the reaction Ta((CH3)3CN)(N(CH3)2)3* → Ta((CH3)3CN)(N(CH3)2)2* + N(CH3)2* on N-terminated ε-TaN(10-11) / rev-vdW-DF2 (remark: this method missed its lab check) / barrier height from the adsorbed reactant to the transition state 0.05 eV / transition-state energy relative to the gas-phase reactant -3.98 eV
CH3CH2CH2CH(ads) → CH3CH2CH2C(ads) + H(ads) on NiAl(110) with mixed Al/Ni termination / rev-vdW-DF2 (remark: this method missed its lab check) / barrier height from the adsorbed reactant to the transition state 0.35 eV
cyclo[C(CH2CH3)(SiH3)CHCHCHCH]* to cyclo[C(CH2CH3)(SiH2)CHCHCHCH]* + H* over Ru/Si-terminated CsCl-type RuSi(110) / r2SCAN+rVV10//rev-vdW-DF2 (remark: the same calculation in rev-vdW-DF2 missed its lab check; it probably has a faster way to split) / barrier height from the adsorbed reactant to the transition state 0.32 eV / transition-state energy relative to the gas-phase reactant -2.40 eV
the reaction cyclo[C(CHC)CCCHCH]* → CCHCHC(C)CHC* on Ir(111) / rev-vdW-DF2 (remark: this method missed its lab check; the saddle has no imaginary mode on a rigid slab; DFT didn't follow the whole path) / barrier height from the adsorbed reactant to the transition state 0.18 eV
SiCl3CH2CHCH2(ads) → SiCl2CH2CHCH2(ads) + Cl(ads) on CoSi(100) with mixed Co/Si termination / RPBE//rev-vdW-DF2 (remark: an adsorbed state has a lower form, perhaps behind a barrier; DFT didn't follow the whole path) / barrier height from the adsorbed reactant to the transition state 0.45 eV
cyclo[C(CHC)CCCHCH]* → CCHCHC(C)CHC* on Ru(0001) / rev-vdW-DF2 (remark: this method missed its lab check) / barrier height from the adsorbed reactant to the transition state 0.46 eV
Nb–H bond scission of NbH* to Nb* + H* over the Si termination of NbSi2(10-12) / rev-vdW-DF2 (remark: this method missed its lab check; the surface itself rearranges) / barrier height from the adsorbed reactant to the transition state 0.44 eV
SiHI3(ads) → SiHI2(ads) + I(ads) on hexagonal MoSi2(10-11) (Si termination) / rev-vdW-DF2 (remark: this method missed its lab check; the saddle is mainly another motion than the bond's breaking; further bonds break past the saddle) / barrier height from the adsorbed reactant to the transition state 0.12 eV / transition-state energy relative to the gas-phase reactant -0.58 eV
elementary step MoBr4* → MoBr3* + Br* on I-covered Mo(110) with 5.3 preadsorbed I atoms per nm², surface cell area 1.12 nm² / optB88-vdW//rev-vdW-DF2 (remark: the same calculation in rev-vdW-DF2 missed its lab check on clean surfaces' barriers; the layer rearranges into a higher form than its reference, and a lower one may exist; the barrier may be too high, as the path starts above the reactants' lowest state; the barrier may be too low, as DFT didn't follow the whole path) / barrier height from the adsorbed reactant to the transition state 1.19 eV / reverse barrier referenced to the products adsorbed separately 1.94 eV
SiHBr2(ads) → SiHBr(ads) + Br(ads) on Si-terminated Mo3Si(110) / r2SCAN+rVV10//rev-vdW-DF2 (remark: the same calculation in rev-vdW-DF2 missed its lab check) / barrier height from the adsorbed reactant to the transition state 0.09 eV
CH3CH2CH2(ads) → CH3CH2CH(ads) + H(ads) on Si-terminated IrSi(011) (axes b < a < c) / r2SCAN+rVV10//rev-vdW-DF2 (remark: the same calculation in rev-vdW-DF2 missed its lab check) / barrier height from the adsorbed reactant to the transition state 1.01 eV
dissociation step Mo(CO)2(ad) → Mo(CO)(ad) + CO(ad) on β-Mo2N(001) with mixed Mo/N termination / r2SCAN+rVV10//rev-vdW-DF2 (remark: the same calculation in rev-vdW-DF2 missed its lab check; the surface itself rearranges; the saddle has no imaginary mode on a rigid slab) / barrier height from the adsorbed reactant to the transition state 1.04 eV
CH3NC(CH3)NCH(a) → CH3NC(CH3)N(a) + CH(a) at the Al-terminated RuAl(100) surface / r2SCAN+rVV10//rev-vdW-DF2 (remark: the same calculation in rev-vdW-DF2 missed its lab check) / barrier height from the adsorbed reactant to the transition state 1.10 eV
reaction Rh(CH2CHCHCH)(Cp)* → Rh(Cp)* + CH2CHCHCH* on Rh(111) / optB88-vdW//rev-vdW-DF2 (remark: the same calculation in rev-vdW-DF2 missed its lab check) / barrier height from the adsorbed reactant to the transition state 0.20 eV
CHCHCH(ads) → CHCHC(ads) + H(ads) on HfN(100) with mixed Hf/N termination / rev-vdW-DF2 (remark: this method missed its lab check; the program warned about an electronic state; a much lower path may exist) / barrier height from the adsorbed reactant to the transition state 1.49 eV
surface reaction SiClI* → SiCl* + I* on the Ni-terminated δ-Ni2Si(100) surface (axes b < a < c) / rev-vdW-DF2 (remark: this method missed its lab check; an adsorbate has partly split; the saddle has no imaginary mode on a rigid slab) / barrier height from the adsorbed reactant to the transition state 0.44 eV
MoOCl2(ads) → MoCl2(ads) + O(ads) on Si-terminated Mo5Si3(110) / RPBE//rev-vdW-DF2 / barrier height from the adsorbed reactant to the transition state 0.83 eV
reaction CO* → C* + O* on Al-terminated γ-TiAl(110) / rev-vdW-DF2 (remark: this method missed its lab check) / barrier height from the adsorbed reactant to the transition state 0.35 eV / transition-state energy relative to the gas-phase reactant -1.25 eV
CH3OH(ads) → CH3(ads) + OH(ads) on W(110) / rev-vdW-DF2 (remark: this method missed its lab check; a structure isn't fully relaxed) / barrier height from the adsorbed reactant to the transition state 1.04 eV / transition-state energy relative to the gas-phase reactant 0.14 eV
CHCCH(a) → CHC(a) + CH(a) at the Si-terminated TaSi2(10-12) surface / RPBE//rev-vdW-DF2 (remark: the surface itself rearranges) / barrier height from the adsorbed reactant to the transition state 1.22 eV
scission of surface-bound COH into surface-bound OH and a carbon adatom on the Si/Ti termination of Ti5Si3(0001) / RPBE//rev-vdW-DF2 (remark: the program warned about an electronic state; its magnetic state may differ from rev-vdW-DF2's) / barrier height from the adsorbed reactant to the transition state 0.48 eV
reaction dmap* → CH3CHCH2N(CH3)CH3* + O* on Al-terminated θ-CuAl2(001), dmap: 1-dimethylamino-2-propoxide / rev-vdW-DF2 (remark: this method missed its lab check; a structure isn't fully relaxed) / barrier height from the adsorbed reactant to the transition state 1.02 eV
the reaction BH2N(C(CH3)(NCH(CH3)2))(CH(CH3)2)* → BHN(C(CH3)(NCH(CH3)2))(CH(CH3)2)* + H* on Cu(111) / r2SCAN+rVV10//rev-vdW-DF2 (remark: the same calculation in rev-vdW-DF2 missed its lab check) / barrier height from the adsorbed reactant to the transition state 0.60 eV / transition-state energy relative to the gas-phase reactant -1.03 eV
RhF2(ads) → RhF(ads) + F(ads) on RhAl(110) with mixed Al/Rh termination / optB88-vdW//rev-vdW-DF2 (remark: the same calculation in rev-vdW-DF2 missed its lab check; further bonds break past the saddle) / barrier height from the adsorbed reactant to the transition state 0.39 eV